Computed values

Calculations on hexagonal GaMnPt with HSE06 hybrid DFT yield a DOS near EF (about ±0.2 eV) of 0.266 states/eV per atom, a spin polarization ratio near the Fermi energy of -10.06 % and a largest on-site spin moment of 4.315 μB.
Calculations on Cu3PSe4 (P-43m) (+0.5% biaxial strain in the (001) plane) with MGGAC yield a DOS near EF (about ±0.2 eV) of 0.273 states/eV per atom.
Calculations on C2MoNb2Ta (P3m1) with mBEEF yield a DOS near EF (about ±0.2 eV) of 0.353 states/eV per atom.
Calculations on Ag2Au3 (I4/mmm) with mBEEF (remark: doubtful) yield a DOS near EF (about ±0.2 eV) of 0.225 states/eV per atom.
Calculations on Ga2PtRh3 (P2/m) with optPBE-vdW yield a DOS near EF (about ±0.2 eV) of 0.752 states/eV per atom.
With HSE06 hybrid DFT, we obtain for AuCs2F6K (Fm-3m) (remark: doubtful: a missing or small moment may come from starting with too little spin, or none) a DOS near EF (about ±0.2 eV) of 1.041 states/eV per atom.
Calculations on Ba2O3Sc (Immm) (+0.75% uniaxial strain along [001]) with r2SCAN+SOC yield a DOS near EF (about ±0.2 eV) of 0.121 states/eV per atom, a strain energy Es of 0.414 meV atom⁻¹ and a uniaxial stress (tension positive) of 0.945 GPa.
With OFR2, we obtain for Ir2Ti (Cmmm) a DOS near EF (about ±0.2 eV) of 0.608 states/eV per atom.
With r2SCAN meta-GGA, we obtain for NbPtTa (Fmmm) (on the lattice of TaNbCo) a DOS near EF (about ±0.2 eV) of 0.785 states/eV per atom, a direction-averaged Drude plasma frequency of 3.984 eV and an orientationally averaged ρλ figure of merit of 11.57 10⁻¹⁶ Ω m².
With vdW-DF3-opt1, we obtain for Hf2RuZn (P4/mmm) a DOS near EF (about ±0.2 eV) of 0.402 states/eV per atom and a mean Fermi velocity ⟨vF⟩ of 3.490 10⁵ m/s.
With rVV10, we obtain for InTaV (Imma) a DOS near EF (about ±0.2 eV) of 0.846 states/eV per atom.
Calculations on Cl6CsMoNa (P312) (+1.2% biaxial strain in the (0001) plane) with GGA-PBEsol yield a DOS near EF (about ±0.2 eV) of 0.824 states/eV per atom, a spin polarization ratio near the Fermi energy of 100 %, a largest on-site spin moment of 1.428 μB, a strain energy Es of 0.566 meV atom⁻¹ and a mean biaxial stress (tension positive) of 0.206 GPa.
With r2SCAN-L, we obtain for Pd2Ta (Cmcm) (-0.8% biaxial strain in the (001) plane) a DOS near EF (about ±0.2 eV) of 0.510 states/eV per atom.
Calculations on CuPt2Y (P4/mmm) (on the lattice of YPt2Pd) with HISS yield a DOS near EF (about ±0.2 eV) of 0.162 states/eV per atom and a mean Fermi velocity ⟨vF⟩ of 8.658 10⁵ m/s.
Calculations on AgMg2Pt (Pmmm) with LDA (VWN) yield a DOS near EF (about ±0.2 eV) of 0.288 states/eV per atom and a mean Fermi velocity ⟨vF⟩ of 9.465 10⁵ m/s.
Calculations on Sc2Te4Ti (Cmmm) with HSE06 hybrid DFT yield a DOS near EF (about ±0.2 eV) of 0.253 states/eV per atom, a spin polarization ratio near the Fermi energy of 46.62 % and a largest on-site spin moment of 1.336 μB.
With AM05, we obtain for CuGaNi2 (P4/mmm) (on the lattice of Pt2CuGa) a DOS near EF (about ±0.2 eV) of 0.369 states/eV per atom and a largest on-site spin moment of 0.000 μB.
Calculations on Al3CoPt2 (P4/mmm) (-0.75% uniaxial strain along [110]) with r2SCAN+SOC yield a DOS near EF (about ±0.2 eV) of 0.408 states/eV per atom, a strain energy Es of 0.472 meV atom⁻¹ and a uniaxial stress (tension positive) of -1.438 GPa.
With DFT-LDA, we obtain for As2BaCu2 (P4/nmm) (+3.6% shear strain between [001] and [100]) a DOS near EF (about ±0.2 eV) of 0.369 states/eV per atom, a strain energy Es of 5.120 meV atom⁻¹ and a shearing stress (τ) of 2.390 GPa.
With HSEsol+SOC, we obtain for YPb2 (Cmcm) (+1.5% biaxial strain in the (100) plane) (remark: doubtful) a DOS near EF (about ±0.2 eV) of 0.464 states/eV per atom.
With r2SCAN+D3(BJ), we obtain for HfSeTe (P3m1) (at 3 GPa) a DOS near EF (about ±0.2 eV) of 0.195 states/eV per atom.
With r2SCAN meta-GGA, we obtain for yttrium disilicide (YSi2) (P6/mmm) (+1.6% uniaxial strain along [0001]) a DOS near EF (about ±0.2 eV) of 0.551 states/eV per atom, a mean Fermi velocity ⟨vF⟩ of 7.369 10⁵ m/s and a uniaxial stress (tension positive) of 1.911 GPa.
Calculations on MoTa3 (Immm) (on the lattice of Zr3Mo) with PBEsol+SOC yield a DOS near EF (about ±0.2 eV) of 1.112 states/eV per atom.
Calculations on CoPdCu2N (P4/mmm) (-3% biaxial strain in the (001) plane) with SCAN+rVV10 (remark: doubtful) yield a DOS near EF (about ±0.2 eV) of 0.640 states/eV per atom and a strain energy Es of 26.06 meV atom⁻¹.